Computed values

We ran hybrid DFT (HSE06) on nickel chloride in P2₁/c, monoclinic (at the lattice parameters of PdCl₂) and found that its calculated smallest direct gap is 2.907 eV. Measurements on unstrained NiCl2 (R-3m) find a band gap of 4.7 eV.